[r2SCAN] orthorhombic WVCoN4 (space group Ima2): E_form = -0.38 eV per atom
[r2SCAN] monoclinic TaSi (space group C2/c): cell volume per atom = 15.4 Å³ per atom
[r²SCAN+rVV10] Cs2TlCoICl5 (space group I4/mmm): magnetic moment = 0.00 μ_B/atom
[r²SCAN+U] AgCrVO4 (space group P-1): calculated E_gap = 0.00 eV
[r²SCAN+rVV10] triclinic Sn3Se7 (space group P-1): cell volume per atom = 26.9 Å³ per atom
[r²SCAN+rVV10] Ga2Sn2O5 (space group C2): cell volume per atom = 14.9 Å³ per atom
[r2SCAN] orthorhombic GeIr2O7 (space group C2221): cell volume per atom = 10.7 Å³ per atom
[r2SCAN] triclinic MoWN4 (space group P1): cell volume per atom = 15.3 Å³ per atom